r²SCAN+rVV10 run on tetragonal (P42/nmc) Hf0.5Zr0.5O2 co-doped with 12.5 at.% Al and 12.5 at.% Ta (cation basis), 0 GPa, Hf12Zr12Al4Ta4O64 quasirandom supercell, single configuration (remark: the tetragonal cell is distorted, and is tetragonal only on average) finished: cell volume per cation = 33.00 Å³
r²SCAN+rVV10 run on GaN (wurtzite, P6_3mc), (0001) epitaxial film, biaxial strain of +2%, spatially uniform P reversal passing through hexagonal BN-like layers finished: volume per cation site (TS) = 22.08 Å³, axial ratio c/a of the saddle-point configuration = 1.499, computed band gap Eg (at the transition state) = 2.11 eV
r²SCAN+rVV10 run on aluminum- and cerium-doped Pca2_1 HfO2 with the two dopants on 6.25% and 3.12% of the cation sites respectively and 1.56% of the O sites vacant for charge compensation, at zero stress, one Hf29Al2CeO63 SQS realization, spatially uniform switching, roles of polar and spacer layers exchanged (remark: another path to the same state is lower) finished: volume per cation site (TS) = 34.85 Å³, computed band gap Eg (at the transition state) = 2.05 eV
r²SCAN+rVV10 run on calcium-doped HfO2 in the polar Pca2_1 phase, Ca on 3.12% of cation sites with compensating V_O on 1.56% of O sites, biaxially strained (-2%) (111) film, single Hf31CaO63 SQS, coherent polarization reversal, O-crossing path through Pbcm (cation planes traversed) finished: volume per cation site (TS) = 32.07 Å³, computed band gap Eg (at the transition state) = 3.76 eV
r²SCAN+rVV10 run on wz-AlN with a cation-site Gd concentration of 8.33%, (0001) film, +3% biaxial strain, one Al44Gd4N48 SQS finished: cell volume per cation = 22.72 Å³, ratio of the c to the a lattice parameter = 1.509, mean internal coordinate u = 0.3937, σin-plane, mean (+ tensile, − compressive) = 11.1 GPa
r²SCAN+rVV10 run on Ti-substituted Pbca HfO2 (antipolar orthorhombic), Ti/(all cations) = 6.25%, coherent with the (111) plane of the polar phase at -3% biaxial strain, in its own most stable orientation, one SQS supercell (Hf30Ti2O64) finished: cell volume per cation = 31.53 Å³, σin-plane, mean (+ tensile, − compressive) = -13.2 GPa
r²SCAN+rVV10 run on polar orthorhombic (Pca21) Hf0.5Zr0.5O2 with Ga on 3.12% of the cation sites and Ta on 3.12% of the cation sites, stress-free, one quasi-random Hf15Zr15GaTaO64 cell, uniform polarization reversal through the tetragonal structure finished: volume per cation site (TS) = 33.50 Å³, computed band gap Eg (at the transition state) = 4.43 eV
r²SCAN+rVV10 run on P21/c monoclinic phase of HfO2 with Al dopants at 6.25% of cation sites and charge-neutralizing O vacancies at 1.56% of sites, coherent with the (001) plane of the polar phase at +3% biaxial strain, in its own most stable orientation, one SQS supercell (Hf30Al2O63) finished: cell volume per cation = 34.58 Å³, σin-plane, mean (+ tensile, − compressive) = 4.3 GPa
r²SCAN+rVV10 run on polar o-ZrO2 with 6.25% of the cations replaced by Ti, (111) film, 0% biaxial strain, Zr30Ti2O64 SQS cell, homogeneous polarization switching with polar and spacer layers interchanged (remark: the band's highest image may be no saddle) finished: volume per cation site (TS) = 33.70 Å³, computed band gap Eg (at the transition state) = 3.58 eV
r²SCAN+rVV10 run on wurtzite GaN with La on 8.33% of the cation sites, (0001) film at -3% biaxial strain, one quasi-random Ga44La4N48 cell finished: cell volume per cation = 23.00 Å³, ratio of the c to the a lattice parameter = 1.698, mean internal coordinate u = 0.3698, σin-plane, mean (+ tensile, − compressive) = -12.1 GPa
r²SCAN+rVV10 run on Si-doped, O-deficient polar orthorhombic Pca2_1 HfO2 with Si on 3.12% of cation sites and uncompensated vacancies on 1.56% of O sites, at zero stress, one Hf31SiO63 SQS realization, spatially uniform switching, roles of polar and spacer layers exchanged (remark: another path to the same state is lower) finished: volume per cation site (TS) = 34.72 Å³, computed band gap Eg (at the transition state) = 2.06 eV
r²SCAN+rVV10 run on polar o-Hf0.5Zr0.5O2 with 3.12% of the cations replaced by C, stress-free, one Zr16Hf15CO64 SQS, most favourable unconstrained ferroelectric reversal path identified in a cell of 32 f.u. finished: volume per cation site (TS) = 33.96 Å³, computed band gap Eg (at the transition state) = 4.61 eV
r²SCAN+rVV10 run on yttrium-doped Hf0.5Zr0.5O2 in the polar Pca2_1 phase, Y on 6.25% of cation sites with compensating V_O on 1.56% of O sites, (001) film, -3% biaxial strain, Hf15Zr15Y2O63 SQS cell, homogeneous polarization switching with polar and spacer layers interchanged finished: volume per cation site (TS) = 32.46 Å³, computed band gap Eg (at the transition state) = 4.02 eV
r²SCAN+rVV10 run on scandium-doped o-HfO2 (Pbcn), dopant content 6.25% of cation sites, compensating oxygen-vacancy content 1.56% of oxygen sites, coherent with the (001) plane of the polar phase at -3% biaxial strain, in its own most stable orientation, one SQS supercell (Hf30Sc2O63) finished: cell volume per cation = 35.60 Å³, σin-plane, mean (+ tensile, − compressive) = -6.8 GPa
r²SCAN+rVV10 run on manganese-doped HfO2 in the polar Pca2_1 phase, Mn on 6.25% of cation sites with compensating V_O on 3.12% of O sites, zero stress, single Hf30Mn2O62 SQS, homogeneous polarization switching via the tetragonal phase finished: volume per cation site (TS) = 33.10 Å³, computed band gap Eg (at the transition state) = 2.45 eV
r²SCAN+rVV10 run on polar orthorhombic (Pca21) HfO2 with Ce on 6.25% of the cation sites, clamped to the polar phase's (111) plane at +2% biaxial strain, in its own lowest orientation, one quasi-random Hf30Ce2O64 cell finished: cell volume per cation = 34.42 Å³, σin-plane, mean (+ tensile, − compressive) = 7.1 GPa
r²SCAN+rVV10 run on wurtzite Al0.67Sc0.33N with O on 12.5% of the anion sites and compensating vacancies on 4.17% of the cation sites, stress-free, one quasi-random Al30Sc16N42O6 cell, uniform polarization reversal through the layered hexagonal structure finished: volume per cation site (TS) = 21.97 Å³, axial ratio c/a of the saddle-point configuration = 1.291, computed band gap Eg (at the transition state) = 2.42 eV
r²SCAN+rVV10 run on layered hexagonal (held flat) GaN with Zn on 12.5% of the cation sites and Hf on 12.5% of the cation sites, stress-free, one quasi-random Ga36Zn6Hf6N48 cell finished: cell volume per cation = 23.06 Å³, ratio of the c to the a lattice parameter = 1.398
r²SCAN+rVV10 run on wz-GaN with a cation-site Sc concentration of 8.33%, (0001) film, +3% biaxial strain, one Ga44Sc4N48 SQS finished: cell volume per cation = 24.03 Å³, ratio of the c to the a lattice parameter = 1.542, mean internal coordinate u = 0.3869, σin-plane, mean (+ tensile, − compressive) = 11.0 GPa
r²SCAN+rVV10 run on B-doped tetragonal (P42/nmc) ZrO2 with B on 6.25% of cation sites and compensating vacancies on 1.56% of O sites, 0 GPa, Zr30B2O63 quasirandom supercell, single configuration (remark: the tetragonal cell is distorted, and is tetragonal only on average) finished: cell volume per cation = 33.57 Å³
r²SCAN+rVV10 run on Mg-doped antipolar orthorhombic Pbca Hf0.5Zr0.5O2 with 3.12% Mg on the cation sites and 1.56% charge-compensating O vacancies on the O sites, coherent with the (111) plane of the polar phase at -2% biaxial strain, in its own most stable orientation, one SQS supercell (Zr16Hf15MgO63) finished: cell volume per cation = 32.65 Å³, σin-plane, mean (+ tensile, − compressive) = -6.9 GPa
r²SCAN+rVV10 run on ZrO2 (polar orthorhombic, No. 29) doped with In and Nb on 12.5% and 12.5% of the cation sites respectively, 0 GPa, Zr24In4Nb4O64 quasirandom supercell, single configuration finished: cell volume per cation = 33.75 Å³, average polar distortion amplitude per anion, measured from the fluorite positions = 0.282 angstrom
r²SCAN+rVV10 run on lanthanum- and yttrium-doped Pca2_1 Hf0.5Zr0.5O2 with the two dopants on 3.12% and 3.12% of the cation sites respectively and 1.56% of the O sites vacant for charge compensation, zero stress, single Hf15Zr15LaYO63 SQS, homogeneous polarization switching via the tetragonal phase finished: volume per cation site (TS) = 34.02 Å³, computed band gap Eg (at the transition state) = 4.04 eV
r²SCAN+rVV10 run on Ca-doped antipolar orthorhombic Pbca ZrO2 with 3.12% Ca on the cation sites and 1.56% charge-compensating O vacancies on the O sites, coherent with the (001) plane of the polar phase at -2% biaxial strain, in its own most stable orientation, one SQS supercell (Zr31CaO63) finished: cell volume per cation = 33.83 Å³, σin-plane, mean (+ tensile, − compressive) = -0.1 GPa
r²SCAN+rVV10 run on wz-AlN with a cation-site B concentration of 6.25%, stress-free, single Al45B3N48 special quasirandom structure, collective polarization reversal through the hexagonal-BN-like intermediate finished: volume per cation site (TS) = 19.10 Å³, axial ratio c/a of the saddle-point configuration = 1.316, computed band gap Eg (at the transition state) = 3.69 eV
r²SCAN+rVV10 run on Al-Ta co-doped m-ZrO2 (P21/c), 6.25 cat% Al and 6.25 cat% Ta, coherent with the (001) plane of the polar phase at 0% biaxial strain, in its own most stable orientation, one SQS supercell (Zr28Al2Ta2O64) finished: cell volume per cation = 34.37 Å³, σin-plane, mean (+ tensile, − compressive) = 1.2 GPa
r²SCAN+rVV10 run on ZrO2, tetragonal, S.G. P42/nmc, 6.25% of cation sites occupied by Ge, coherent with the (111) plane of the polar phase at +1% biaxial strain, in its own most stable orientation, one SQS supercell (Zr30Ge2O64) finished: cell volume per cation = 33.83 Å³, σin-plane, mean (+ tensile, − compressive) = 2.0 GPa
r²SCAN+rVV10 run on antipolar orthorhombic (Pbca) ZrO2 with Sm on 18.8% of the cation sites and compensating vacancies on 4.69% of the O sites, stress-free, one quasi-random Zr26Sm6O61 cell (remark: a more distorted form of the stress-free antipolar phase is lower) finished: cell volume per cation = 35.06 Å³
r²SCAN+rVV10 run on polar orthorhombic (Pca21) ZrO2 with Ce on 6.25% of the cation sites, (001) film at -3% biaxial strain, one quasi-random Zr30Ce2O64 cell, lowest unconstrained path found for polarization reversal in 32 formula units finished: volume per cation site (TS) = 33.02 Å³, computed band gap Eg (at the transition state) = 2.45 eV
r²SCAN+rVV10 run on aluminum-doped ZrO2 in the polar Pca2_1 phase, Al on 6.25% of cation sites with compensating V_O on 1.56% of O sites, (111) layer, +2% biaxial strain, one quasi-random Zr30Al2O63 structure, lowest polarization-inversion path found with no constraint on the path, 32 formula units (remark: the polar phase is strongly distorted) finished: volume per cation site (TS) = 34.10 Å³, computed band gap Eg (at the transition state) = 3.92 eV
r²SCAN+rVV10 run on wurtzite AlN alloyed with Ca and Hf at 8.33% and 8.33% of the cation sites, respectively, (0001) film, +1% biaxial strain, one Al40Ca4Hf4N48 SQS finished: cell volume per cation = 22.66 Å³, ratio of the c to the a lattice parameter = 1.546, mean internal coordinate u = 0.3903, σin-plane, mean (+ tensile, − compressive) = 3.6 GPa
r²SCAN+rVV10 run on polar orthorhombic (Pca21) HfO2 with Ti on 9.38% of the cation sites, stress-free, one quasi-random Hf29Ti3O64 cell, uniform polarization reversal with oxygen crossing the cation planes, through Pbcm finished: volume per cation site (TS) = 31.95 Å³, computed band gap Eg (at the transition state) = 3.46 eV